Simulation summary

When the Mn impurity on the (111) surface of copper [Fm-3m] (vicinal (332) face without reconstruction, 11.7 Å terraces separated by close-packed B ledges (triangular microfacets), one ledge-attached Mn adatom per 7.6 Å of ledge) is calculated with RPBE on rescaled PBEsol geometries, the Mn site moment, m(Mn) is 4.2 Bohr magnetons.
When a Mn-for-Ti substitution (Mn(Ti)) in titanium trialuminide [I4/mmm] is calculated with RPBE on r2SCAN geometries, the Mn site moment, m(Mn) is 2.50 Bohr magnetons.
We ran RPBE on r2SCAN geometries on Mn migration by the vacancy mechanism in NiAl [Pm-3m] (on Ni's site, paired with a vacancy of Ni) and found that its magnetic moment of Mn at the transition state is 2.50 Bohr magnetons.
We ran DFT (r2SCAN) on substitutional Mn solute on the Pt site at a coherent (111) twin boundary in platinum [Fm-3m] and found that its μ(Mn) at the nearest site to the fault plane is 4.02 Bohr magnetons and its μ(Mn) far from the fault is 4.01 Bohr magnetons.
When a Mn interstitial defect (Mnᵢ) in dititanium nitride [P4₂/mnm] is calculated with DFT (r2SCAN), the Mn site moment, m(Mn) is 0.93 Bohr magnetons, the relaxation volume is 9.9 Å3, the closest Mn-Ti contact is 2.05 Å and the closest Mn-N contact is 2.10 Å.
We ran DFT (r2SCAN) on Mn_Mo at the unstable stacking fault along the 1/2[1-11] slip path on (110) in molybdenum [Im-3m] and found that its μ(Mn) at the nearest site to the fault plane is 3.40 Bohr magnetons and its μ(Mn) far from the fault is 3.34 Bohr magnetons.
When migration of the Mn interstitial in tantalum disilicide [P6₂22] is calculated with PBEsol on r2SCAN geometries, the magnetic moment of Mn at the transition state is 0.0 Bohr magnetons.
We ran DFT (r2SCAN) on interstitial O paired with Mn substituting for Al in aluminum [Fm-3m] (108-site cell, d_pair = 3.41 Å, 2 host neighbors in common, CN(O–Al) = 4) and found that its Mn site moment, m(Mn) is 3.24 Bohr magnetons and its O site moment, m(O) is 0.01 Bohr magnetons.